LiZn6Mo16TcO56 (P1) by r2SCAN meta-GGA → volume 17.5 Å³ per atom